First-principles data

optB88-vdW//rev-vdW-DF2 gives the SiH3Cl* → SiH3* + Cl* step on Ni/Si-terminated NiSi(111) carrying 1.9 preadsorbed acetylacetonate (acac) ligands per nm² (1.54 nm² cell, acac: acetylacetonate) (remark: not checked against measurements) a reaction energy E_rxn, non-interacting separate adsorbates of -1.05 eV.

RPBE on rescaled PBEsol geometries predicts that a free-standing 1.13 nm thick (111) film of platinum (Pt) (space group No. 225) (thickness: 5 atomic layers, adsorbate: O (ordered, top side only), coverage: 7.5 atoms/nm²) (remark: this method missed its lab check on elements' work functions) has a (Φ_top + Φ_bottom)/2 of 5.72 eV.

ωB97X-D3(BJ) gives the product complex for the gas-phase ligand-exchange reaction RuHCl3 + BH3 → RuH2Cl2 + BH2Cl (multiplicity: singlet) a sum of Hirshfeld charges on the atoms of the first reactant of -0.08 e.

RPBE on rescaled rev-vdW-DF2 geometries predicts that Si/Ti-terminated TiSi(210) with one Si atom 0.7 Å below the surface replaced by W (lattice constants b < c < a) (remark: the same calculation in rev-vdW-DF2 missed its lab check on pure metals) has an E_sub (W replacing Si, solid W and Si as references) of 2.99 eV and a segregation energy E_seg with respect to the same type of site at a depth of 5.0 Å (negative if this site is favoured) of -0.12 eV.

r2SCAN+rVV10 gives a free-standing (010) slab of polar orthorhombic (Pca21) ZrO2 with 6 cation layers (polarization along c, 2×1 supercell of 54 Å², unpassivated, 1 La on Zr sites plus 1 H_i, dopants in the first subsurface cation layer) (remark: not checked against measurements; the k-mesh can miss a band edge) an ionization energy of the surface near the dopants of 7.92 eV, an IE (face away from the dopants) of 7.99 eV, a depth of the conduction band minimum below the vacuum level of the face near the dopants of 3.94 eV, an electron affinity (E_vac − E_C), far face of 4.01 eV and a calculated band gap (counting any surface states) of 4.0 eV.

DD-PBE0 on HSE06 geometries predicts that a substitutional nitrogen impurity at the oxygen site paired with a substitutional nitrogen impurity at the oxygen site in hafnium oxide (HfO2) (space group No. 29) (charge +1, spin 1/2, on the O site with 3 Hf at a mean 2.10 Å and the O site with 3 Hf at a mean 2.10 Å, about C1 symmetry, nucleus: N with 1 N at 1.37 Å and 4 Hf at 2.17 to 2.90 Å, part of the defect, 1.37 Å from the atom with the most spin) (remark: the electron may be partly the host's own; the sign means little, as η is near 1) has a ¹⁴N nuclear quadrupole coupling constant of -3.52 MHz.

r²SCAN gives the hydrogen interstitial paired with a substitutional sodium impurity at the magnesium site in magnesium oxide (MgO) (charge 0, Cs symmetry, local vibrational mode: the 2nd highest of 3, a bend or wag of H across its bond to O) a H→D isotope shift of the defect's harmonic vibrational frequency of -315.9 1/cm and a H/D wavenumber ratio in the harmonic approximation on deuteration of the defect of 1.368.

r2SCAN + T-matrix and Boltzmann transport predicts that interstitial P in wurtzite AlN (space group P63mc) (charge +5, no free-carrier scattering, 1e20 defects/cm³) (remark: this method missed its lab check on dopants that give free carriers; the defect's scattering is probably a little low; its structure depends on the supercell's size) has a κ_L (⊥ c, 300 K) of 143 W/(m K) and a κ_ph(300 K) along c of 109 W/(m K).

RPBE on r2SCAN geometries gives the recoil ejection of Cl from the surface of bare buckled-dimer Ge(100)-p(2×2) + Cl (3.1 nm⁻²) (outward normal impulse on an outermost chlorine atom bound to 1 surface germanium atom, 1.28 nm² simulation cell at 0 K) (remark: the same calculation in r2SCAN missed its lab check on differences between elements' cohesive energies) an energy cost of removing a neutral chlorine atom with all atomic positions fixed of 3.33 eV.

PW6B95-D3(BJ)//ωB97X-D3(BJ) gives the reactant complex of the gas-phase protolysis Ti(N(CH3)2)2Cl2 + CH3OH → Ti(N(CH3)2)2(CH3O)Cl + HCl (multiplicity: singlet) (remark: not checked against measurements) a H_rel (298 K, separated reactants as zero) of -38.4 kJ/mol.

HSE predicts that a native oxygen interstitial paired with a substitutional titanium impurity at the zirconium site in baddeleyite (zirconia) (charge -1, spin 1/2, about C1 symmetry, nucleus: Ti with 7 O at 1.84 to 2.61 Å, part of the defect, 3.64 Å from the atom with the most spin) (remark: transition-metal guests' couplings missed their lab check; this charge is never the stable one) has a ⁴⁷Ti principal hyperfine coupling constant (smallest in magnitude) of -0.03 MHz, a principal titanium-47 hyperfine parameter of intermediate magnitude of -0.10 MHz, a ⁴⁷Ti principal hyperfine coupling constant (largest in magnitude) of -0.27 MHz and a core-polarization (CP) term of the ⁴⁷Ti contact hyperfine interaction of -0.06 MHz.

HSE gives Au/2H-WS2 (adatom on a free-standing monolayer, ε_xx = ε_yy = +2%) (remark: such sites, shapes and spins missed their lab check) a spin magnetic moment per supercell, charge state +1 of 0.0 μB, a d_NN(Au–S), q = +1 of 2.26 Å, a height of the Au atom above the outermost atomic plane (q = +1) of 2.19 Å, a Bader charge of Au for the defect in charge state +1 of 0.33 e, a spin magnetic moment per supercell, charge state 0 of 1 μB and a d_NN(Au–S), q = 0 of 2.40 Å.

r²SCAN gives a substitutional potassium impurity at the gallium site in luzonite Ga3AlAs4 (alloy with ordered site occupancies) (remark: this charge state isn't settled) a minimum K–As interatomic distance in charge state +1 of 2.92 Å and a K off-site displacement, q = +1 of 0.86 Å.

rev-vdW-DF2 predicts that Ir(CH2CHCH2)3 adsorbed on Ir(211) with a precoverage of 2.2 CH2CHCH2 nm⁻² (supercell area of 1.82 nm²) has a net Bader charge of the adsorbate of -0.40 e, a work-function difference between the surface with and without the adsorbate of -0.26 eV and a wavenumber of the stiffest harmonic adsorbate mode of 3121 1/cm.

HISS predicts that a Si vacancy near the interface of SiO2 on Si0.75Ge0.25(001) strained to Si (5.0 Å into the Si0.75Ge0.25 from interface 1, at a site bonded to 1 Ge + 3 Si) (remark: one site in one model; not converged with the cell's size; the same calculation in HSE06 missed its lab check) has an ε(-1/-2) − E_VBM, Si0.75Ge0.25 of 1.03 eV.

r²SCAN gives HfO2 + 3.12 at.% Si + 3.12 at.% Ce (cation basis), orthorhombic Pbca, antipolar (fully relaxed, single Hf30SiCeO64 SQS) (remark: not checked against measurements) a smallest pseudocubic lattice constant of 5.010 Å, an intermediate edge length of the pseudocubic cell of 5.076 Å and a long-axis lattice parameter of the pseudocubic cell of 5.223 Å.

ωB97X-D3(BJ) predicts that gaseous Si(OMe)3(Me-amd)⁻ (doublet, anion of: (N,N'-dimethylacetamidinato)trimethoxysilane) (remark: the ion is at best metastable) has a highest Hirshfeld spin population among the individual methoxo ligands of 0.02 and a Hirshfeld spin population on the N,N'-dimethylacetamidinato ligand of 0.92.

HISS predicts that a substitutional zirconium impurity at the silicon site paired with a substitutional germanium impurity at the silicon site in α-quartz silica (space group No. 154) (N↑ − N↓ equivalent to 0 μB at q = 0 and 1 μB at q = -1) (remark: the same atoms are lower as another defect; the pair isn't bound at some charges) has a configuration coordinate displacement ΔQ for the 0/-1 transition of 9.49 amu^½ Å and a maximum atomic displacement between charge states 0 and -1 of 0.83 Å.

LAK on r2SCAN geometries gives an O atom (bonded to 3 In and 1 Ga; 2.59 Å from the defect) at interstitial H (charge +1; as a hydroxyl; nearest metals In at 2.5 Å, In at 2.5 Å, In at 2.6 Å, In at 2.9 Å and Ga at 3.0 Å) in amorphous In-Ga oxide (In:Ga = 2:1) (remark: such values missed their lab check; a learned potential made the glass) a nuclear quadrupole coupling constant C_Q of ¹⁷O of 3.07 MHz.

RPBE on rescaled r2SCAN geometries gives P trapped at a vacancy of Mo in trimolybdenum silicide (Mo3Si) (space group No. 223) (remark: not checked against measurements) a log10 of the vacancy-to-host-atom ratio at which half of the phosphorus is trapped at 100 °C of -79.9, a log10 of the vacancy-to-host-atom ratio at which half of the phosphorus is trapped at 400 °C of -44.5 and a log10 of the vacancy-to-host-atom ratio at which half of the phosphorus is trapped at 800 °C of -28.1.

r2SCAN+rVV10 on r2SCAN geometries predicts that an extra Ag atom in amorphous SiO2 with one OH group to six Si (charge 0, mean over cells' lowest sites) (remark: not checked against measurements; the glass is a bond-switching model; the glass settled further in some cells) has a solution energy relative to bulk Ag of 2.58 eV and a solution energy (atomic Ag reference) of -0.59 eV.

r2SCAN+rVV10 on rescaled rev-vdW-DF2 geometries gives inward O diffusion at the tetragonal MoSi2(110) surface with Mo/Si termination (1.9 × 10¹⁴ O atoms/cm², migration from the most favorable site no deeper than 2.15 Å to the most favorable one 2.15–4.3 Å deep) (remark: not checked against measurements; a host atom moved far off its site) an effective barrier for the overall process, ZPE not included of 2.57 eV.

RPBE-D3//r2SCAN+rVV10 predicts that PH3 on fluorinated α-Al2O3(1-102), terminal F density 8.2 nm⁻², bridging F density 8.2 nm⁻² (intact molecule, surface coverage 0.82 nm^-2) (remark: not checked against measurements; the surface is metastable, as it has a lower form; a bond of the surface opens) has an adsorbate binding energy E_b (more negative = stronger binding) of -0.52 eV.

r2SCAN molecular dynamics gives the recoil ejection of Mo from the surface of initially clean Mo(110) with 4.8 S atoms added per nm² (outward kick perpendicular to the surface on the Mo atom (10 Mo-Mo plus 1 Mo-S surface bonds, 1.83 Å below the top atom), 0.84 nm² supercell at 0 K) (remark: this method missed its lab check on differences between elements' cohesive energies; it probably has to squeeze past another atom) a threshold recoil energy of 7.56 eV and a ratio of the recoil energy threshold to the removal energy with atoms held fixed of 1.06.